{"compound": "La6ZnIn5(010) slab", "space_group": "Cmmm", "system": "16.4 Å film", "method": "DFT (PBEsol)", "average nearest-neighbour interatomic distance [Å]": 3.299, "vertical distance between the film's topmost and bottommost nuclei [Å]": 13.92, "shortest interatomic distance d_min [Å]": 3.190}
{"compound": "MnAuZn2(100) slab", "space_group": "I-4m2", "system": "6.0 Å film", "method": "DFT (r2SCAN)", "average nearest-neighbour interatomic distance [Å]": 2.696, "vertical distance between the film's topmost and bottommost nuclei [Å]": 4.314, "shortest interatomic distance d_min [Å]": 2.633}
{"compound": "KO3I", "space_group": "P21/m", "system": "(010) surface, 6.4 Å film", "method": "DFT (PBEsol)", "average nearest-neighbour interatomic distance [Å]": 1.978, "vertical distance between the film's topmost and bottommost nuclei [Å]": 5.449, "shortest interatomic distance d_min [Å]": 1.806}
{"compound": "TaWMo", "space_group": "I4mm", "system": "(100) surface, 12.7 Å film", "method": "DFT (r2SCAN)", "average nearest-neighbour interatomic distance [Å]": 2.681, "vertical distance between the film's topmost and bottommost nuclei [Å]": 11.25, "shortest interatomic distance d_min [Å]": 2.529}
{"compound": "TiGe2 (titanium digermanide)", "system": "slab model of the (0001) surface, about 11 Å thick, with V for the outermost Ti", "method": "DFT (PBEsol)", "average nearest-neighbour interatomic distance [Å]": 2.597, "distance between the outermost atomic planes [Å]": 9.129, "distance from a substituent to the closest unsubstituted atom of the slab [Å]": 2.495}
{"compound": "Rb2TcCl2Br4(101) slab", "space_group": "I4/mmm", "system": "17.5 Å film", "method": "DFT (r2SCAN)", "average nearest-neighbour interatomic distance [Å]": 2.676, "vertical distance between the film's topmost and bottommost nuclei [Å]": 14.78, "shortest interatomic distance d_min [Å]": 2.345}
{"compound": "TiTaW2", "space_group": "F-43m", "system": "(110) surface, 4.5 Å film", "method": "DFT (r2SCAN)", "average nearest-neighbour interatomic distance [Å]": 2.590, "vertical distance between the film's topmost and bottommost nuclei [Å]": 2.457, "shortest interatomic distance d_min [Å]": 2.537}
{"compound": "Cd2Zn2Se3Te", "space_group": "R3m", "system": "(11-20) surface, 8.4 Å film", "method": "hybrid DFT (HSE06)", "average nearest-neighbour interatomic distance [Å]": 2.517, "vertical distance between the film's topmost and bottommost nuclei [Å]": 6.960, "shortest interatomic distance d_min [Å]": 2.402}
{"compound": "CsAgCdTe2(100) slab", "space_group": "I-4m2", "system": "6.8 Å film", "method": "DFT (r2SCAN)", "average nearest-neighbour interatomic distance [Å]": 2.946, "vertical distance between the film's topmost and bottommost nuclei [Å]": 5.340, "shortest interatomic distance d_min [Å]": 2.675}
{"compound": "Co3PdNi2(11-20) slab", "space_group": "P-6m2", "system": "7.6 Å film", "method": "DFT (r2SCAN)", "average nearest-neighbour interatomic distance [Å]": 2.402, "vertical distance between the film's topmost and bottommost nuclei [Å]": 7.108, "shortest interatomic distance d_min [Å]": 2.333}
{"compound": "Fe4ZnGa(110) slab", "space_group": "C2/m", "system": "10.5 Å film", "method": "DFT (r2SCAN)", "average nearest-neighbour interatomic distance [Å]": 2.427, "vertical distance between the film's topmost and bottommost nuclei [Å]": 9.177, "shortest interatomic distance d_min [Å]": 2.347}
{"compound": "GaAl3P2As2", "space_group": "P3m1", "system": "(11-20) surface, 5.9 Å film", "method": "hybrid DFT (HSE06)", "average nearest-neighbour interatomic distance [Å]": 2.368, "vertical distance between the film's topmost and bottommost nuclei [Å]": 4.460, "shortest interatomic distance d_min [Å]": 2.300}
{"compound": "Cs3IrF6(010) slab", "space_group": "C2/m", "system": "9.6 Å film", "method": "hybrid DFT (HSE06)", "average nearest-neighbour interatomic distance [Å]": 2.283, "vertical distance between the film's topmost and bottommost nuclei [Å]": 9.052, "shortest interatomic distance d_min [Å]": 1.999}
{"compound": "GaP (gallium(III) phosphide)", "space_group": "R-3m", "system": "(0001) slab, 19.1 Å film", "method": "DFT (r2SCAN)", "average nearest-neighbour interatomic distance [Å]": 2.302, "vertical distance between the film's topmost and bottommost nuclei [Å]": 16.75, "shortest interatomic distance d_min [Å]": 2.206}
{"compound": "Mg6Sn5Bi(001) slab", "space_group": "Immm", "system": "7.2 Å film", "method": "DFT (r2SCAN)", "average nearest-neighbour interatomic distance [Å]": 3.134, "vertical distance between the film's topmost and bottommost nuclei [Å]": 4.881, "shortest interatomic distance d_min [Å]": 3.102}
{"compound": "Zr2NiP2(10-10) slab", "space_group": "P63/mmc", "system": "13.0 Å film", "method": "DFT (r2SCAN)", "average nearest-neighbour interatomic distance [Å]": 2.412, "vertical distance between the film's topmost and bottommost nuclei [Å]": 11.62, "shortest interatomic distance d_min [Å]": 2.090}
{"compound": "Nb2Co", "system": "slab model of the (101) surface, about 10 Å thick, with Mn for the outermost Co", "method": "DFT (PBEsol)", "average nearest-neighbour interatomic distance [Å]": 2.462, "distance between the outermost atomic planes [Å]": 8.132, "distance from a substituent to the closest unsubstituted atom of the slab [Å]": 2.302}
{"compound": "MnCoO4(110) slab", "space_group": "Imma", "system": "6.0 Å film", "method": "DFT (r2SCAN)", "average nearest-neighbour interatomic distance [Å]": 1.819, "vertical distance between the film's topmost and bottommost nuclei [Å]": 4.478, "shortest interatomic distance d_min [Å]": 1.749}
{"compound": "TiNi5(010) slab", "space_group": "Cmmm", "system": "21.1 Å film", "method": "DFT (r2SCAN)", "average nearest-neighbour interatomic distance [Å]": 2.464, "vertical distance between the film's topmost and bottommost nuclei [Å]": 19.30, "shortest interatomic distance d_min [Å]": 2.439}
{"compound": "Al5PAsSb3(11-20) slab", "space_group": "R3m", "system": "4.2 Å film", "method": "hybrid DFT (HSE06)", "average nearest-neighbour interatomic distance [Å]": 2.455, "vertical distance between the film's topmost and bottommost nuclei [Å]": 2.900, "shortest interatomic distance d_min [Å]": 2.291}
{"compound": "CaTi2WO8(100) slab", "space_group": "C2/m", "system": "3.5 Å film", "method": "hybrid DFT (HSE06)", "average nearest-neighbour interatomic distance [Å]": 1.837, "vertical distance between the film's topmost and bottommost nuclei [Å]": 2.433, "shortest interatomic distance d_min [Å]": 1.488}
{"compound": "orthorhombic-I ZrO2", "space_group": "Pbca", "system": "(010) surface, 5.0 Å film", "method": "hybrid DFT (HSE06)", "average nearest-neighbour interatomic distance [Å]": 1.996, "vertical distance between the film's topmost and bottommost nuclei [Å]": 4.197, "shortest interatomic distance d_min [Å]": 1.938}
{"compound": "NbPt2", "system": "slab model of the (110) surface, about 10 Å thick, with Ta for the outermost Nb", "method": "DFT (PBEsol)", "average nearest-neighbour interatomic distance [Å]": 2.670, "distance between the outermost atomic planes [Å]": 7.053, "distance from a substituent to the closest unsubstituted atom of the slab [Å]": 2.672}
{"compound": "Ir2PdGa3(101) slab", "space_group": "P4/mmm", "system": "8.4 Å film", "method": "DFT (r2SCAN)", "average nearest-neighbour interatomic distance [Å]": 2.528, "vertical distance between the film's topmost and bottommost nuclei [Å]": 7.221, "shortest interatomic distance d_min [Å]": 2.465}